DFT results

Within DFT-HSE06, the (Ge_Zr–Nb_Zr) defect complex in baddeleyite (zirconium dioxide) (charge -2, spin 1/2, about C1 symmetry, nucleus: O with 1 Ge at 2.02 Å, 1 Zr at 2.05 Å and 1 Nb at 2.06 Å, 2.06 Å from the atom with the most spin) is found to have an isotropic ¹⁷O hyperfine coupling a of 3.68 MHz, an axial ¹⁷O hyperfine coupling b (A∥ = a + 2b) of -3.91 MHz, a quadrupole coupling eQVzz/h of ¹⁷O of 2.36 MHz, a field-gradient asymmetry η of 0.29, a net spin on the atom (in its Voronoi cell) of 0.035 electrons and a net p spin on the atom (in its PAW sphere) of 0.006 electrons.
Within PBEsol on HSE06 geometries, the (C_O–Si_Al) defect complex in sapphire (aluminum oxide) (charge +1, spin 1, about C1 symmetry, nucleus: O with 4 Al at 1.86 to 1.99 Å, 2.68 Å from the atom with the most spin) is found to have an isotropic ¹⁷O hyperfine coupling a of -11.1 MHz, an axial ¹⁷O hyperfine coupling b (A∥ = a + 2b) of -3.85 MHz, a quadrupole coupling eQVzz/h of ¹⁷O of 2.02 MHz and a net spin on the atom (in its Voronoi cell) of 0.048 electrons.
Within DFT-HSE06, the (C_O–Lu_Hf) defect complex in m-hafnia (charge +2, spin 1/2, on the O site with 3 Hf at a mean 2.08 Å, about C1 symmetry, nucleus: O with 1 C at 1.37 Å, 1 Hf at 2.13 Å and 1 Lu at 2.28 Å, 1.37 Å from the atom with the most spin) is found to have an isotropic ¹⁷O hyperfine coupling a of -14.2 MHz, an axial ¹⁷O hyperfine coupling b (A∥ = a + 2b) of -21.4 MHz, a quadrupole coupling eQVzz/h of ¹⁷O of -7.67 MHz, a field-gradient asymmetry η of 0.50, a net spin on the atom (in its Voronoi cell) of 0.121 electrons and a net s spin on the atom (in its PAW sphere) of 0.002 electrons.
Within DFT-HSE06, the (Al_Zr–W_Hf) defect complex in ordered Hf0.5Zr0.5O2 (Pc, monoclinic) (polar orthorhombic phase, Hf and Zr in alternate (001) planes, charge -3, spin 1, about C1 symmetry, nucleus: O with 1 Hf at 2.10 Å, 1 W at 2.11 Å and 2 Zr at 2.14 to 2.20 Å, 2.11 Å from the atom with the most spin) is found to have an isotropic ¹⁷O hyperfine coupling a of 0.52 MHz, an axial ¹⁷O hyperfine coupling b (A∥ = a + 2b) of 2.74 MHz, a quadrupole coupling eQVzz/h of ¹⁷O of -1.48 MHz, a field-gradient asymmetry η of 0.83, a net spin on the atom (in its Voronoi cell) of 0.061 electrons and a net p spin on the atom (in its PAW sphere) of 0.014 electrons.
Within DFT-HSE06, the Zr_Y defect in cubic yttria (charge 0, spin 1/2, on the Y site with 6 O at a mean 2.28 Å, about C3 symmetry, nucleus: O with 1 Zr at 2.25 Å and 3 Y at 2.29 to 2.33 Å, 2.25 Å from the atom with the most spin, mean of 3 alike) is found to have an isotropic ¹⁷O hyperfine coupling a of -2.83 MHz, an axial ¹⁷O hyperfine coupling b (A∥ = a + 2b) of -1.43 MHz, a quadrupole coupling eQVzz/h of ¹⁷O of -1.06 MHz, a field-gradient asymmetry η of 0.57, a net spin on the atom (in its Voronoi cell) of 0.016 electrons and a net p spin on the atom (in its PAW sphere) of 0.004 electrons.
Within PBEsol on HSE06 geometries, the (Ti_Mg–V_Mg) defect complex in B1 magnesia (charge +2, spin 1, about C2v symmetry, nucleus: O with 6 Mg at 2.07 to 2.13 Å, 2.96 Å from the atom with the most spin, mean of 2 alike) (remark: HSE06, which gave the structure, may spread the hole too far) is found to have an isotropic ¹⁷O hyperfine coupling a of -0.26 MHz, an axial ¹⁷O hyperfine coupling b (A∥ = a + 2b) of -2.55 MHz, a quadrupole coupling eQVzz/h of ¹⁷O of -0.52 MHz and a net spin on the atom (in its Voronoi cell) of 0.033 electrons.
Interstitial Ir in α-quartz SiO2 (P3221) (charge +2, spin 1/2, about C1 symmetry, nucleus: O with 2 Si at 1.63 to 1.66 Å and 1 Ir at 2.47 Å, 2.47 Å from the atom with the most spin) was studied in PBEsol on HSE06 geometries, where its isotropic ¹⁷O hyperfine coupling a equals -72.8 MHz, its axial ¹⁷O hyperfine coupling b (A∥ = a + 2b) equals -13.1 MHz and its net spin on the atom (in its Voronoi cell) equals 0.091 electrons.
The (Fe_Ga–Ge_Ga) defect complex in monoclinic gallium(III) oxide (charge +1, spin 5/2, on the Ga site with 4 O at a mean 1.84 Å and the Ga site with 6 O at a mean 2.00 Å, about C1 symmetry, nucleus: O with 3 Ga at 1.87 to 2.09 Å and 1 Fe at 2.05 Å, 2.05 Å from the atom with the most spin) was studied in DD-PBE0 on HSE06 geometries, where its isotropic ¹⁷O hyperfine coupling a equals -9.98 MHz, its axial ¹⁷O hyperfine coupling b (A∥ = a + 2b) equals -2.86 MHz, its quadrupole coupling eQVzz/h of ¹⁷O equals -2.59 MHz and its net spin on the atom (in its Voronoi cell) equals 0.087 electrons.